Simulation summary

cubic AlP, Ti dopant on an Al site (Ti_Al), q = +1, defect density 1×10²⁰ cm⁻³, without phonon-carrier scattering by r²SCAN + T-matrix and Boltzmann transport (remark: this method missed its lab check on dopants that give free carriers) → mean phonon-defect scattering rate τ⁻¹ at 1 THz from the mass perturbation V_M alone 0.021 ns⁻¹, mean phonon-defect scattering rate τ⁻¹ at 1.5 THz from the mass perturbation V_M alone 0.13 ns⁻¹, mean phonon-defect scattering rate τ⁻¹ at 2 THz from the mass perturbation V_M alone 0.51 ns⁻¹, mean phonon-defect scattering rate τ⁻¹ at 3 THz from the mass perturbation V_M alone 6.6 ns⁻¹, mean phonon-defect scattering rate τ⁻¹ at 4 THz from the mass perturbation V_M alone 28 ns⁻¹, mean phonon-defect scattering rate τ⁻¹ at 6 THz from the mass perturbation V_M alone 18 ns⁻¹